Calculated properties

r2SCAN predicts that the (110) surface of Gd2NCl3 (Pbcn) (ending in half a plane of Cl over Cl, pattern: 1 of 2 that end so, from the bulk band edges) has an electron affinity of 2.82 eV.
HSE06 gives a (0 4 1)-oriented Sr₂SnS₅ surface (#18) (top layer S (out of SnS₅), then Sr₄S₃, 2 S, SnS₄ (out of SnS₅) and Sn, from the bulk band edges) an electron affinity of 3.83 eV.
HSE06 predicts that a (0 1 0)-oriented thortveitite-type Mn₂P₂O₇ surface (top layer Mn, then 2 O, from the bulk band edges) has an electron affinity of 1.08 eV.
r2SCAN+U gives a (101̄1)-oriented Ba₃MnNb₂O₉ surface (#164) (top layer half a plane of MnO₂, then BaO, from the bulk band edges) an electron affinity of 2.02 eV.
r2SCAN gives a (0 0 1)-oriented Ca₄GeN₄ surface (#14) (top layer Ca, then N, from the bulk band edges) an electron affinity of 0.43 eV.
r2SCAN gives a (0 0 1)-oriented CsUVO₆ surface (#14) (top layer O, then O and U, from the bulk band edges) an electron affinity of 3.87 eV.
HSE06 gives the (110) surface of Mn2SnS4 (Cmmm) (ending in half a plane of Mn over 2 S, from the bulk band edges) an electron affinity of 3.62 eV.
r2SCAN predicts that a (1 1 0)-oriented alpha-cristobalite GaPO₄ surface (top layer GaO, then O, from the bulk band edges) has an electron affinity of 3.79 eV.
r2SCAN gives the (10-10) surface of Ce2N2Se (P-3m1) (ending in half a plane of Se over CeN, from the bulk band edges) an electron affinity of 4.25 eV.
HSE06 gives a (0 0 1)-oriented BiAsN surface (#8) (top layer N, then N, Bi and As, from the bulk band edges) an electron affinity of 3.08 eV.
Experiment gives In2O3 (Ia-3) an electron affinity of 4.5 eV. r2SCAN gives a (0 0 1)-oriented In₂O₃ surface (#61) (top layer O, then In and O, from the bulk band edges) an electron affinity of 4.70 eV.
HSE06 gives the (110) surface of Ca4Bi2O (I4/mmm) (ending in half a plane of Ca over Ca2Bi2O, from the bulk band edges) an electron affinity of 1.28 eV.
r2SCAN predicts that the (121) surface of Ca3AsN (Pnma) (ending in 4 Ca over Ca, from the bulk band edges) has an electron affinity of 0.59 eV.
r2SCAN predicts that the (010) surface of Rb2Li2GeO4 (P-1) (ending in O over Rb, from the bulk band edges) has an electron affinity of -0.33 eV.
r2SCAN predicts that a (1 1 0)-oriented YGaO₃ surface (#15) (top layer O, then Y, from the bulk band edges) has an electron affinity of 2.62 eV.
r2SCAN gives a (1 0 1)-oriented Ag₅(PO₄)Se surface (#129) (top layer 2 O, then O, from the bulk band edges) an electron affinity of 5.02 eV.
HSE06 predicts that a (0 0 1)-oriented CaCoP₂O₇ surface (#2) (top layer O, then O and CaP, from the bulk band edges) has an electron affinity of 3.50 eV.
HSE06 gives a (0 1 0)-oriented CuZnF₄ surface (#15) (top layer 4 F, then Zn, from the bulk band edges) an electron affinity of 4.70 eV.
r2SCAN predicts that a (3 1 0)-oriented IrAs₃ surface (#204) (top layer As, then 2 Ir, from the bulk band edges) has an electron affinity of 3.99 eV.
HSE06 predicts that a (011̄5)-oriented CoAuS₂ surface (#166) (top layer half a plane of Au, then S, from the bulk band edges) has an electron affinity of 4.42 eV.
HSE06 gives the (001) surface of YWN3 (C2/c) (ending in N over 2 N, from the bulk band edges) an electron affinity of 3.22 eV.
r2SCAN gives a (0 1 1)-oriented orthorhombic Y₂W₃O₁₂ surface (top layer 2 O (out of 3 O), then W (out of WO), O (out of WO), O, O, O, O, O (out of 3 O), O, Y₂W₂, 6 O, Y₂W₂, O, 3 O, O, O, O, O, WO, WO, O, O, O, O, 3 O and O, from the bulk band edges) an electron affinity of 3.49 eV.
HSE06 predicts that a (2 1 1)-oriented KInTe₂ surface (#140) (top layer KIn, then Te, from the bulk band edges) has an electron affinity of 3.31 eV.
HSE06 gives a (2 1 0)-oriented SnV₄S₈ surface (#216) (top layer S, then S (out of 3 S), V, 2 S (out of 3 S), V and Sn, from the bulk band edges) an electron affinity of 4.84 eV.
HSE06 gives the (011) surface of SrCa3Sn2 (Pmc21) (ending in Sr over CaSn, from the bulk band edges) an electron affinity of 2.15 eV.
r2SCAN+rVV10 predicts that a (0 1 0)-oriented C₁₂H₁₂CdI₂N₆ surface (#2) (top layer H, then C and NH₂, from the bulk band edges) has an electron affinity of 3.53 eV.
r2SCAN gives a (1 1 0)-oriented Bi₂MoO₆ surface (#64) (top layer O, then Bi, O and MoO₂, from the bulk band edges) an electron affinity of 6.54 eV.
r2SCAN predicts that a (0 0 1)-oriented K₂CdPb surface (#63) (top layer Cd, then K₂Pb, from the bulk band edges) has an electron affinity of 3.14 eV.
r2SCAN predicts that a (011̄2)-oriented V₂Fe₃Ge₂ surface (#160) (top layer Fe, then 2 Ge, from the bulk band edges) has an electron affinity of 4.14 eV.
r2SCAN predicts that the (001) surface of RhSnS (P21/c) (ending in Sn over RhS, from the bulk band edges) has an electron affinity of 4.47 eV.
HSE06 gives a (1 0 0)-oriented La₄Cu₃MoO₁₂ surface (#11) (top layer 4 O, then 2 Cu, from the bulk band edges) an electron affinity of 3.58 eV.
r2SCAN gives the (210) surface of PtAsP (P213) (ending in As over half a plane of Pt and P, from the bulk band edges) an electron affinity of 4.42 eV.